| formula | space group | case | method | remark | change in rigid work of separation per Zr atom relative to the pure crystal [eV] | maximum traction under rigid separation (estimated at the r2SCAN peak-traction opening) [GPa] | relative change in peak traction compared with the pure crystal, estimated at the r2SCAN peak opening [%] |
|---|---|---|---|---|---|---|---|
| iridium | Fm-3m | cleavage through a sheet of Zr on Ir sites in the (111) plane, zirconium sheet concentration 3.91/nm², equivalent to 1 in every 4 primitive planar cells, neutral supercell, split at an interlayer distance of 2.22 Å | r2SCAN+rVV10 on r2SCAN geometries | not checked against measurements | -0.07 | 42.4 | -5.9 |